{"formula": "MgAg2Zn", "sg": "Fm-3m", "xc": "vdW-DF3-opt2", "electronic density of states near the Fermi level (within about 0.2 eV) [states/eV per atom]": 0.260, "average Fermi velocity [10⁵ m/s]": 13.47}
{"formula": "FeCoNi2", "sg": "P-3m1", "case": "(11-20) facet, 6.2 Å thin film", "xc": "r²SCAN+rVV10", "electronic density of states near the Fermi level (within about 0.2 eV) [states/eV per atom]": 0.826, "spin polarization ratio near the Fermi energy [%]": -70.18, "maximum spin magnetic moment on a single atom [μB]": 3.288}
{"formula": "Ag3Cu", "sg": "P-6m2", "xc": "r²SCAN+D4", "electronic density of states near the Fermi level (within about 0.2 eV) [states/eV per atom]": 0.276, "average Fermi velocity [10⁵ m/s]": 13.00}
{"formula": "ScHfIr2", "sg": "I4/mmm", "case": "(100) facet, 6.6 Å thin film", "xc": "BEEF-vdW", "electronic density of states near the Fermi level (within about 0.2 eV) [states/eV per atom]": 0.613}
{"formula": "YTaAl", "sg": "P4/nmm", "xc": "OFR2", "electronic density of states near the Fermi level (within about 0.2 eV) [states/eV per atom]": 0.714}
{"formula": "InAu2SbBi2", "sg": "R3m", "case": "(11-20) facet, 9.4 Å thin film", "xc": "GGA-PBEsol", "remark": "doubtful", "electronic density of states near the Fermi level (within about 0.2 eV) [states/eV per atom]": 0.496}
{"formula": "Ag2Cu3", "sg": "P4/mmm", "case": "(100) facet, 6.9 Å thin film", "xc": "LDA", "electronic density of states near the Fermi level (within about 0.2 eV) [states/eV per atom]": 0.303}
{"formula": "TiNbSi4", "sg": "C2/m", "case": "(001) facet, 21.5 Å thin film", "xc": "r²SCAN", "electronic density of states near the Fermi level (within about 0.2 eV) [states/eV per atom]": 0.401}
{"formula": "Mg3Hf2", "sg": "R-3m", "case": "(11-20) surface, 6.3 Å film", "xc": "HSE06", "electronic density of states near the Fermi level (within about 0.2 eV) [states/eV per atom]": 0.517}
{"formula": "IrAl6Si2", "sg": "P-62m", "xc": "HSE06", "electronic density of states near the Fermi level (within about 0.2 eV) [states/eV per atom]": 0.158}
{"formula": "VSe5", "sg": "Cmcm", "case": "nanosheet, 1-layer-thick film", "xc": "r²SCAN+D3(BJ)", "remark": "doubtful: the k-mesh, or the interpolation on it, may be too coarse", "electronic density of states near the Fermi level (within about 0.2 eV) [states/eV per atom]": 0.100}
{"formula": "MnPdAl2", "sg": "P4/mmm", "case": "(110) surface, 8.0 Å film", "xc": "vdW-DF-C09", "electronic density of states near the Fermi level (within about 0.2 eV) [states/eV per atom]": 0.550, "spin polarization ratio near the Fermi energy [%]": -18.78, "maximum spin magnetic moment on a single atom [μB]": 3.021}
{"formula": "Ni4AgAl5", "sg": "P4/mmm", "xc": "TM", "electronic density of states near the Fermi level (within about 0.2 eV) [states/eV per atom]": 0.376}
{"formula": "SnGe", "sg": "P63/mmc", "xc": "LDA", "electronic density of states near the Fermi level (within about 0.2 eV) [states/eV per atom]": 0.044}
{"formula": "MgPdAuZn", "sg": "F-43m", "case": "(110) facet, 11.1 Å thin film", "xc": "HSE06", "remark": "doubtful", "electronic density of states near the Fermi level (within about 0.2 eV) [states/eV per atom]": 0.304}
{"formula": "LaRhSn3", "sg": "I4mm", "xc": "GGA-PBEsol", "electronic density of states near the Fermi level (within about 0.2 eV) [states/eV per atom]": 0.373, "GH [GPa]": 28.79, "Hill-averaged Young's modulus [GPa]": 77.65, "c11 [GPa]": 137.8, "c12 [GPa]": 53.59, "c13 [GPa]": 63.45}